{"formula": "InGaZnO4 (amorphous, quench rate = 270 K/ps)", "case": "O atom (bonded to 3 Zn; to 4 Zn without the defect; 2.85 Å from the defect) at interstitial H (charge +1; as a hydroxyl; nearest metals Zn at 2.4 Å, Zn at 2.5 Å, Zn at 2.6 Å, Ga at 2.6 Å and In at 2.6 Å)", "xc": "LAK on r2SCAN geometries", "remark": "such values missed their lab check; a learned potential made the glass", "oxygen-17 quadrupolar coupling C_Q [MHz]": 5.19}
{"formula": "amorphous In-Ga-Zn oxide (In:Ga:Zn = 2:1:1)", "case": "O atom (bonded to 2 In and 1 Ga at 1.82 to 2.13 Å), defect-free, quenched sample 5", "xc": "LAK on r2SCAN geometries", "remark": "such values missed their lab check; a learned potential made the glass", "oxygen-17 quadrupolar coupling C_Q [MHz]": 4.56}
{"formula": "amorphous In-Ga-Zn oxide (In:Ga:Zn = 4:2:3)", "case": "O atom (bonded to 3 In and 1 Zn; 3.74 Å from the defect) at interstitial H (charge +1; as a hydroxyl; nearest metals Zn at 2.3 Å, In at 2.6 Å, In at 2.6 Å, Zn at 2.6 Å and In at 3.0 Å)", "xc": "LAK on r2SCAN geometries", "remark": "such values missed their lab check; a learned potential made the glass; the structure isn't a minimum in HSE06; includes a lasting rearrangement of the glass", "oxygen-17 quadrupolar coupling C_Q [MHz]": 2.13}
{"formula": "Ga2O3 (amorphous)", "case": "O atom (bonded to 3 Ga; 3.39 Å from the defect) at interstitial H (charge -1; as a hydroxyl; nearest metals Ga at 2.4 Å, Ga at 2.5 Å, Ga at 2.5 Å, Ga at 2.6 Å and Ga at 2.7 Å)", "xc": "r²SCAN", "remark": "such values missed their lab check; a learned potential made the glass; metals trap two of the electrons, and in HSE06 such forms are almost never as stable as charge +1; includes a lasting rearrangement of the glass", "oxygen-17 quadrupolar coupling C_Q [MHz]": 4.73, "η_Q": 0.39}